{"compound": "reaction cyclo[CH(SiH)CHCHCHCH]* → cyclo[CH(Si)CHCHCHCH]* + H* on Si-terminated Mo₅Si₃(110)", "method": "harmonic transition-state theory on rev-vdW-DF2", "remark": "this method missed its lab check on barriers", "log10 of the forward rate constant in s⁻¹ (200 °C)": 8.0, "log10 of the forward rate constant in s⁻¹ (300 °C)": 8.8, "log10 of the forward rate constant in s⁻¹ (400 °C)": 9.4, "log10 of the backward rate constant in s⁻¹ (300 °C, per site at unit coverages)": 6.8}
{"compound": "the reaction N2H4* → NH2NH* + H* on Ir(211) precovered with 1.8 CH2CHCH2 per nm²", "system": "1.09 nm² cell", "method": "harmonic transition-state theory on optB88-vdW//rev-vdW-DF2", "remark": "the same calculation in rev-vdW-DF2 missed its lab check on clean surfaces' barriers", "log10 of the forward rate constant in s⁻¹ (200 °C)": 8.6, "log10 of the forward rate constant in s⁻¹ (300 °C)": 9.3, "log10 of the forward rate constant in s⁻¹ (400 °C)": 9.9, "log10 of the backward rate constant in s⁻¹ (300 °C, per site at unit coverages)": 1.9}
{"compound": "HCOOH* → COOH* + H* on Rh(111) precovered with 9.9 F/nm²", "system": "cell cross-section 1.01 nm^2", "method": "harmonic transition-state theory on rev-vdW-DF2", "remark": "this method missed its lab check on clean surfaces' barriers; the barrier may be too high, as the path starts above the reactants' lowest state", "log10 of the forward rate constant in s⁻¹ (200 °C)": 2.0, "log10 of the forward rate constant in s⁻¹ (300 °C)": 3.8, "log10 of the forward rate constant in s⁻¹ (400 °C)": 5.0, "log10 of the backward rate constant in s⁻¹ (300 °C, per site at unit coverages)": 5.2}
{"compound": "reaction Al(N(CH3)2)3* → Al(N(CH3)2)2* + N(CH3)2* on Al/Ni-terminated NiAl(110) precovered with 12.2 Al per nm²", "system": "cell cross-section 1.64 nm^2", "method": "harmonic transition-state theory on rev-vdW-DF2", "remark": "this method missed its lab check on clean surfaces' barriers; may be too fast, as any rise to the separated fragments isn't counted", "log10 of the forward rate constant in s⁻¹ (200 °C)": 5.8, "log10 of the forward rate constant in s⁻¹ (300 °C)": 6.9, "log10 of the forward rate constant in s⁻¹ (400 °C)": 7.7, "log10 of the reaction probability per collision from the gas (300 °C)": 0.0}
{"compound": "surface step RuF₅* + H* → RuF₄* + HF* on the Al-terminated RuAl(100) surface carrying 14.9 preadsorbed H per nm²", "system": "cell cross-section 1.07 nm^2", "method": "harmonic transition-state theory on RPBE//rev-vdW-DF2", "remark": "the layer rearranges into a higher form than its reference, and a lower one may exist; only an estimate, as no saddle converged; may be too fast, as any rise to the separated fragments isn't counted", "log10 of the forward rate constant in s⁻¹ (200 °C, per site at unit coverages)": -14.1, "log10 of the forward rate constant in s⁻¹ (300 °C, per site at unit coverages)": -9.3, "log10 of the forward rate constant in s⁻¹ (400 °C, per site at unit coverages)": -5.9}
{"compound": "the reaction AlH(CH3)2* → Al(CH3)2* + H* on Al-terminated Al3Ti(110) precovered with 10.0 Cl per nm²", "system": "1.4 nm² cell", "method": "harmonic transition-state theory on RPBE//rev-vdW-DF2", "remark": "the surface itself rearranges; an adsorbed state may be short-lived; the layer has a lower arrangement that the search missed; the barrier may be far too high, as the path may not begin at the reactant's lowest pose; the saddle has no imaginary mode on a rigid slab; may include a further rebuilding of the surface", "log10 of the forward rate constant in s⁻¹ (200 °C)": 9.5, "log10 of the forward rate constant in s⁻¹ (300 °C)": 10.0, "log10 of the forward rate constant in s⁻¹ (400 °C)": 10.3}
{"compound": "the reaction Mo(CH2CHCH2)Cp(CO)2* + H* → MoCp(CO)2* + CH3CHCH2* on Mo(321)", "method": "harmonic transition-state theory on RPBE//rev-vdW-DF2", "remark": "an adsorbate's ring lies on the surface, and has nearly left its metal; the saddle is only one stage's, and another may be higher; the barrier may be far too high, as the path may not begin at the reactant's lowest pose; DFT didn't follow the whole path", "log10 of the forward rate constant in s⁻¹ (200 °C, per site at unit coverages)": 3.2, "log10 of the forward rate constant in s⁻¹ (300 °C, per site at unit coverages)": 5.2, "log10 of the forward rate constant in s⁻¹ (400 °C, per site at unit coverages)": 6.6}
{"compound": "reaction TiCpCl2* → TiCl2* + (Cp)* on Si/Ti-terminated C54-TiSi2(131) (axes a < b < c)", "method": "harmonic transition-state theory on rev-vdW-DF2", "remark": "this method missed its lab check on barriers; the barrier may be too low, as DFT didn't follow the whole path; a much lower path may exist; DFT didn't follow the whole path", "log10 of the forward rate constant in s⁻¹ (200 °C)": 0.4, "log10 of the forward rate constant in s⁻¹ (300 °C)": 2.6, "log10 of the forward rate constant in s⁻¹ (400 °C)": 4.2, "log10 of the backward rate constant in s⁻¹ (300 °C, per site at unit coverages)": 0.0}
{"compound": "the reaction CH3CH2OH* → CH3CHOH* + H* on Ru(0001) precovered with 2.9 tmm per nm²", "system": "1.02 nm² cell, tmm: trimethylenemethane", "method": "harmonic transition-state theory on r2SCAN+rVV10//rev-vdW-DF2", "remark": "the same calculation in rev-vdW-DF2 missed its lab check on clean surfaces' barriers", "log10 of the forward rate constant in s⁻¹ (200 °C)": 0.2, "log10 of the forward rate constant in s⁻¹ (300 °C)": 2.0, "log10 of the forward rate constant in s⁻¹ (400 °C)": 3.3, "log10 of the backward rate constant in s⁻¹ (300 °C, per site at unit coverages)": 5.3, "log10 of the reaction probability per collision from the gas (300 °C, if the layer doesn't block it)": -10.5}
{"compound": "the reaction Cu(hfac)(cod)* → Cu(cod)* + hfac* on Al-terminated θ-CuAl2(001) precovered with 3.8 CH3 per nm²", "system": "1.83 nm² cell, cod: 1,5-cyclooctadiene, hfac: hexafluoroacetylacetonate", "method": "harmonic transition-state theory on RPBE//rev-vdW-DF2", "remark": "the surface itself rearranges; a bond is so stretched that an adsorbate may be little more than its pieces; an adsorbed state may be short-lived; it may split as it lands; the search may have missed a lower arrangement of the layer; may be too fast, as any rise to the separated fragments isn't counted", "log10 of the forward rate constant in s⁻¹ (200 °C)": 12.1, "log10 of the forward rate constant in s⁻¹ (300 °C)": 12.2, "log10 of the forward rate constant in s⁻¹ (400 °C)": 12.3}
{"compound": "reaction Ni(Me-amd)2* → Ni(CH3NC(CH3)NCH2)(Me-amd)* + H* on Ni/Si-terminated NiSi(010) (axes b < a < c)", "system": "Me-amd: N,N'-dimethylacetamidinate", "method": "harmonic transition-state theory on r2SCAN+rVV10//rev-vdW-DF2", "remark": "the same calculation in rev-vdW-DF2 missed its lab check on barriers; the surface itself rearranges; the barrier may be too low, as DFT didn't follow the whole path", "log10 of the forward rate constant in s⁻¹ (200 °C)": 2.2, "log10 of the forward rate constant in s⁻¹ (300 °C)": 4.1, "log10 of the forward rate constant in s⁻¹ (400 °C)": 5.5, "log10 of the backward rate constant in s⁻¹ (300 °C, per site at unit coverages)": -0.6, "log10 of the reaction probability per collision from the gas (300 °C)": 0.0}
{"compound": "dissociation of adsorbed Al(C₂H₅) into adsorbed Al and adsorbed C₂H₅ on Al-terminated Ni₂Al₃(10-11)", "method": "harmonic transition-state theory on RPBE//rev-vdW-DF2", "remark": "the barrier may be too low, as DFT didn't follow the whole path", "log10 of the forward rate constant in s⁻¹ (200 °C)": 2.7, "log10 of the forward rate constant in s⁻¹ (300 °C)": 4.5, "log10 of the forward rate constant in s⁻¹ (400 °C)": 5.7, "log10 of the backward rate constant in s⁻¹ (300 °C, per site at unit coverages)": 3.7}